| formula | space group | method | result | lab value |
|---|---|---|---|---|
| CePuCl<sub>6</sub> | P-6 | r2SCAN+U shifted to the HSE06 gap | ordinary refractive index at 589 nm 1.85; refractive index along the c axis at 589 nm 1.91 | - |
| BaYGa<sub>3</sub>O<sub>7</sub> | Cmm2 | r2SCAN shifted to the HSE06 gap | refractive index n along [100] at λ = 589 nm 1.83; RI at 589 nm (along b) 1.81; refractive index along the c axis at 589 nm 1.85 | - |
| Ba<sub>3</sub>BiO<sub>3</sub>Cl<sub>3</sub> | Pnma | r2SCAN+rVV10 shifted to the HSE06 gap | refractive index n along [100] at λ = 589 nm 1.89; RI at 589 nm (along b) 1.89; refractive index along the c axis at 589 nm 1.86 | - |
| Li2PbSiS4 | I-42m | r2SCAN shifted to the HSE06 gap + SOC | ordinary refractive index at 589 nm 2.99; refractive index along the c axis at 589 nm 2.90 | - |
| Ge<sub>2</sub>SiAs<sub>3</sub> | C2/m | r2SCAN+rVV10 shifted to the HSE06 gap | 589 nm refractive index along an indicatrix axis inclined at 16° to a 3.97; RI at 589 nm (along b) 4.08; n (λ = 589 nm, E at 30° to c) 4.10 | - |
| SrInNbO<sub>5</sub> | C2/c | r2SCAN shifted to the HSE06 gap | RI at 589 nm (along b) 2.03; n(589 nm) nearly ⊥ bc 2.05; n (λ = 589 nm, E at 6° to c) 2.09 | - |
| K2Cu(SeO3)2 | C2/m | r2SCAN shifted to the HSE06 gap | n (λ = 589 nm, E at 47° to c) 1.66; 589 nm refractive index along an indicatrix axis inclined at 22° to a 1.83; RI at 589 nm (along b) 1.89 | - |
| C13H13FO4 | P21 | r2SCAN+rVV10 shifted to the HSE06 gap | 589 nm refractive index along an indicatrix axis inclined at 53° to a 1.66; RI at 589 nm (along b) 1.67; n (λ = 589 nm, E at 36° to c) 1.72 | - |
| C7H14Cl2N4O2Zn | P-1 | r2SCAN+rVV10 shifted to the HSE06 gap | refractive index at 589 nm for light polarized at 25° to b 1.57; 589 nm refractive index along an indicatrix axis inclined at 43° to a 1.70; n (λ = 589 nm, E at 49° to c) 1.72 | - |
| C<sub>14</sub>H<sub>14</sub>N<sub>4</sub>O<sub>3</sub> | P-1 | r2SCAN+rVV10 shifted to the HSE06 gap | refractive index at 589 nm for light polarized at 27° to b 1.55; 589 nm refractive index along an indicatrix axis inclined at 45° to a 2.09; n (λ = 589 nm, E at 30° to c) 2.60 | - |
| KPa<sub>2</sub>O<sub>5</sub>F | P4/mmm | r2SCAN shifted to the HSE06 gap + SOC | ordinary refractive index at 589 nm 1.91; refractive index along the c axis at 589 nm 1.77 | - |
| PbCdMnF<sub>6</sub> | P-31c | r2SCAN+U shifted to the HSE06 gap | ordinary refractive index at 589 nm 1.64; refractive index along the c axis at 589 nm 1.62 | - |
| Ba<sub>2</sub>Ti<sub>6</sub>O<sub>11</sub>N<sub>2</sub> | Cm | r2SCAN shifted to the HSE06 gap | 589 nm refractive index along an indicatrix axis inclined at 26° to a 2.33; n (λ = 589 nm, E at 34° to c) 2.44; RI at 589 nm (along b) 2.60 | - |
| Ge<sub>2</sub>VF<sub>8</sub> | P-1 | r2SCAN+U+rVV10 shifted to the HSE06 gap | n(589 nm) nearly ⊥ bc 1.68; refractive index at 589 nm for light polarized at 13° to b 1.82; n (λ = 589 nm, E at 7° to c) 1.86 | - |
| MgCo5(P2O7)4 | P-1 | r2SCAN+U shifted to the HSE06 gap | n (λ = 589 nm, E at 38° to c) 1.44; refractive index at 589 nm for light polarized at 23° to b 1.92; 589 nm refractive index along an indicatrix axis inclined at 24° to a 2.01 | - |
| Zn2MnWO6 | R3, no. 146 | r2SCAN+U shifted to the HSE06 gap | ordinary refractive index at 589 nm 2.37; refractive index along the c axis at 589 nm 2.31 | - |
| YMn3(BO3)4 | R3, no. 146 | r2SCAN+U shifted to the HSE06 gap | ordinary refractive index at 589 nm 2.14; refractive index along the c axis at 589 nm 2.07 | - |
| Be(H2PO2)2 | P41212 | r2SCAN+rVV10 shifted to the HSE06 gap | ordinary refractive index at 589 nm 1.60; refractive index along the c axis at 589 nm 1.58 | - |
| AcBi<sub>2</sub>O<sub>4</sub>At | P4/mmm | r2SCAN shifted to the HSE06 gap | ordinary refractive index at 589 nm 2.78; refractive index along the c axis at 589 nm 2.58 | - |
| Nd<sub>2</sub>ONCl | P3m1 | r2SCAN shifted to the HSE06 gap | ordinary refractive index at 589 nm 2.24; refractive index along the c axis at 589 nm 2.21 | - |
| LaF<sub>3</sub> | Pmmn | r2SCAN shifted to the HSE06 gap | refractive index n along [100] at λ = 589 nm 1.67; RI at 589 nm (along b) 1.65; refractive index along the c axis at 589 nm 1.64 | LaF3 (P-3c1): refractive index = 1.6 (single crystal, at 1064 nm, in the basal plane), refractive index = 1.6118 (at 404.65 nm, along c) |
| CaCu<sub>2</sub>F<sub>9</sub> | P321 | r2SCAN shifted to the HSE06 gap | ordinary refractive index at 589 nm 1.87; refractive index along the c axis at 589 nm 2.08 | - |
| Rb<sub>2</sub>TlNi<sub>2</sub>F<sub>7</sub> | I4/mmm | r2SCAN+U shifted to the HSE06 gap | ordinary refractive index at 589 nm 1.65; refractive index along the c axis at 589 nm 1.64 | - |
| Ta<sub>2</sub>O<sub>3</sub>(SO<sub>3</sub>)<sub>2</sub> | P2<sub>1</sub>/c | r2SCAN shifted to the HSE06 gap | RI at 589 nm (along b) 1.98; 589 nm refractive index along an indicatrix axis inclined at 15° to a 2.00; n (λ = 589 nm, E at 29° to c) 2.03 | - |
| CdCl<sub>2</sub> | R-3m | r2SCAN+rVV10 shifted to the HSE06 gap | ordinary refractive index at 589 nm 1.89; refractive index along the c axis at 589 nm 1.85 | refractive index = 1.714 (at 589 nm, least principal value) |
| CaYMo<sub>2</sub>O<sub>8</sub> | I-4 | r2SCAN+U shifted to the HSE06 gap | ordinary refractive index at 589 nm 2.18; refractive index along the c axis at 589 nm 1.98 | - |
| KAgFeBr<sub>5</sub> | C2/c | r2SCAN+U+rVV10 shifted to the HSE06 gap | n (λ = 589 nm, E at 16° to c) 1.94; n(589 nm) nearly ⊥ bc 2.04; refractive index at 589 nm for light polarized at 15° to b 2.19 | - |
| CuCd<sub>2</sub>GaTe<sub>4</sub> | I-42m | r2SCAN+rVV10 shifted to the HSE06 gap | ordinary refractive index at 589 nm 3.50; refractive index along the c axis at 589 nm 3.39 | - |
| La2MgTe4 | I-42d | r2SCAN+rVV10 shifted to the HSE06 gap | ordinary refractive index at 589 nm 3.91; refractive index along the c axis at 589 nm 3.84 | - |
| Na3Pu2SbTe6 | C2/m | r2SCAN+rVV10 shifted to the HSE06 gap | refractive index along c* at a wavelength of 589 nm 2.87; refractive index n along [100] at λ = 589 nm 3.49; RI at 589 nm (along b) 3.54 | - |
| Cs<sub>2</sub>CuNbS<sub>4</sub> | Fddd | r2SCAN+rVV10 shifted to the HSE06 gap | refractive index n along [100] at λ = 589 nm 2.48; RI at 589 nm (along b) 2.25; refractive index along the c axis at 589 nm 2.20 | - |
| K<sub>2</sub>RuO<sub>4</sub> | Pnma | r2SCAN shifted to the HSE06 gap | refractive index n along [100] at λ = 589 nm 1.98; RI at 589 nm (along b) 1.96; refractive index along the c axis at 589 nm 1.91 | - |